{"formula": "cubic Zn2Al intermetallic", "sg": "Fm-3m, #225", "xc": "HISS", "DOS within ~0.2 eV of EF [states/eV per atom]": 0.282, "mean magnitude of the group velocity on the Fermi surface [10⁵ m/s]": 14.09}
{"formula": "tetragonal Ti6Nb4CoPd intermetallic", "sg": "I4/mmm, #139", "xc": "optB86b-vdW", "remark": "doubtful: it includes the strain energy of another functional's geometry", "excess enthalpy over a mechanical mixture of P4/mmm Ti3Nb2Pd and P4/mmm Ti3Nb2Co [meV atom⁻¹]": 17.34}
{"formula": "tetragonal iron aluminum silicide Fe4Al3Si", "sg": "P4/mmm, #123", "xc": "PET-OMat-S (machine-learned potential)", "E_form [eV per atom]": -0.39}
{"formula": "Cr6MnCoSn4", "sg": "I4mm", "xc": "PBEsol+SOC", "remark": "doubtful", "magnetic moment [μB/atom]": 0.01}
{"formula": "tetragonal Sc3CoIn2 intermetallic", "sg": "P4/mmm, #123", "xc": "r²SCAN", "DOS within ~0.2 eV of EF [states/eV per atom]": 0.332, "DOS spin polarization near EF [%]": 6.70, "max. atomic spin moment ms [μB]": 1.568}
{"formula": "tetragonal ordered Ba0.5Ca0.5Te", "sg": "P4/mmm, #123", "case": "on the lattice of SrCaTe2", "xc": "M11", "theoretical band-gap energy [eV]": 6.40}
{"formula": "hexagonal In3N2As", "sg": "P63mc, #186", "xc": "LDA", "volume per atom [A^3/atom]": 18.6}
{"formula": "monoclinic In3Al3As2N3Sb", "sg": "Cm, #8", "xc": "r²SCAN", "DOS within ~0.4 eV of EF [states/eV per atom]": 0.092}
{"formula": "orthorhombic magnesium yttrium palladium silicide MgYPdSi2", "sg": "F222, #22", "xc": "LAK", "DOS within ~0.4 eV of EF [states/eV per atom]": 0.220}
{"formula": "Al4AsSb3", "sg": "Pmm2", "xc": "GGA-PBEsol", "lowest optical phonon frequency at Γ (imaginary shown as negative) [1/cm]": 58.20}
{"formula": "tetragonal Hf4PtPd intermetallic", "sg": "P4/mmm, #123", "xc": "GGA-PBEsol", "DOS within ~0.2 eV of EF [states/eV per atom]": 0.550, "arithmetic mean of the Voigt and Reuss shear moduli [GPa]": 68.04, "Young's modulus E in the Hill approximation [GPa]": 178.2, "C11 [GPa]": 254.9, "C12 [GPa]": 108.3, "C13 [GPa]": 126.8}
{"formula": "cubic gadolinium scandium oxide Gd3ScO", "sg": "Pm-3m, #221", "case": "+2.4% biaxial strain in the (001) plane", "xc": "GGA-PBEsol", "remark": "not the ground state; without LO-TO splitting", "highest Γ-point phonon frequency [1/cm]": 343}
{"formula": "trigonal bismuth oxysulfide (Bi2O2S)", "sg": "P-3m1, #164", "xc": "HSE", "theoretical band-gap energy [eV]": 2.40}
{"formula": "trigonal hafnium molybdenum selenide HfMo4Se10", "sg": "P-3m1, #164", "xc": "rVV10", "DOS within ~0.4 eV of EF [states/eV per atom]": 0.623}
{"formula": "Ta2CoAl3", "sg": "R-3m", "xc": "LDA", "volume per atom [A^3/atom]": 14.1}
{"formula": "Al4P3As", "sg": "R3m", "case": "at 2 GPa", "xc": "r²SCAN", "volume per atom [A^3/atom]": 20.6}
{"formula": "orthorhombic lanthanum tungsten oxide LaWO4", "sg": "Cmmm, #65", "xc": "PET-OMat-S (machine-learned potential)", "B0 [GPa]": 155}
{"formula": "Li2SrPbAs2", "sg": "P-3m1", "xc": "GGA-PBEsol", "volume per atom [A^3/atom]": 22.1}
{"formula": "magnesium metasilicate post-perovskite", "xc": "HISS", "theoretical minimum direct band gap [eV]": 8.638, "experiment": "MgSiO3 (enstatite, Pbca): band gap 8.8 eV (300 K, normal-incidence specular reflectance)"}
{"formula": "Hf2TiSnC4", "sg": "P3m1", "xc": "rSCAN", "E_form [eV per atom]": -0.20}
{"formula": "monoclinic AgZrPO5", "sg": "C2/c, #15", "xc": "GGA-PBEsol", "E_form [eV per atom]": -2.34}
{"formula": "orthorhombic InAl2B2N5", "sg": "Imm2, #44", "case": "-1.5% uniaxial strain along [001]", "xc": "r²SCAN", "strain energy Es [meV atom⁻¹]": 2.268, "longitudinal stress in uniaxial tension (+) or compression (−) [GPa]": -5.188}
{"formula": "rhombohedral silver hafnium chloride Ag2HfCl6", "sg": "R-3, #148", "xc": "GGA-PBEsol", "B0 [GPa]": 15}
{"formula": "W2Mo2S7Se", "sg": "P3m1", "case": "-0.75% biaxial strain in the (0001) plane", "xc": "r²SCAN+D3(BJ)", "lattice constant a [angstrom]": 3.159, "lattice parameter c [angstrom]": 25.00, "volumetric mass density [g/cc]": 6.630, "mean nearest-neighbor separation [angstrom]": 2.408, "minimum first-shell distance around Mo [angstrom]": 2.390, "maximum distance from Mo to its first-shell neighbors [angstrom]": 2.505}
{"formula": "monoclinic NbTeSe4", "sg": "C2/c, #15", "xc": "rev-vdW-DF2", "E_form [eV per atom]": -0.34}
{"formula": "rhombohedral CuIn2 intermetallic", "sg": "R-3m, #166", "xc": "PET-MAD-S 1.6 (machine-learned potential)", "lowest optical phonon frequency at Γ (imaginary shown as negative) [1/cm]": 63.00}
{"formula": "orthorhombic Pt2Ni2CuRu3 intermetallic", "sg": "Fmmm, #69", "case": "+2% biaxial strain in the (001) plane, other dimensions held", "xc": "r²SCAN", "remark": "without LO-TO splitting", "highest Γ-point phonon frequency [1/cm]": 237}
{"formula": "rhombohedral rubidium gold fluoride Rb2AuF", "sg": "R-3m, #166", "xc": "GGA-PBEsol", "remark": "without LO-TO splitting", "highest Γ-point phonon frequency [1/cm]": 165}
{"formula": "cubic lead hexafluorozirconate (PbZrF6)", "sg": "Fm-3m, #225", "xc": "HSE", "volumetric mass density [g/cc]": 3.807, "mean nearest-neighbor separation [angstrom]": 2.071, "lattice constant a [angstrom]": 8.961, "average distance from the Pb site to its 6 nearest neighbors [angstrom]": 2.466, "experiment": "PbZrF6 (Cmme): density 5.9 g/cm³"}
{"formula": "Rb2Na2TiTe4", "sg": "C222", "xc": "AM05", "theoretical band-gap energy [eV]": 1.31}
{"formula": "CaRuNiSi2", "sg": "I-4m2", "xc": "LAK", "volume per atom [A^3/atom]": 16.2}
{"formula": "trigonal MoSiGe", "sg": "P3212, #153", "xc": "PBEsol+DMFT", "maximum long-time d-shell magnetic moment in the paramagnetic phase [μB]": 0.000, "max. d-shell μ_inst [μB]": 1.695}